Computed values

Within r²SCAN, K4BeSb2 (R-3m) is found to have a volume of 40.6 Å³ per atom.

Within r²SCAN, BaSrIrH5 (Imm2) is found to have a magnetic moment per atom of 0.00 μB per atom.